First-principles data

| Compound | Space group | Method | Mean electron effective mass [m_e] |
|---|---|---|---|
| trigonal AlInN3Sc | #156 | LAK | 0.61 |
| rhombohedral Al2GeMgO6 | #146 | r²SCAN+D3(BJ)-ATM | 0.42 |
| Cs3Ag3As2 | R-3m | DFT (r2SCAN) | 0.42 |
| orthorhombic CdMg2Se4Zn | #25 | DFT (PBEsol) | 0.13 |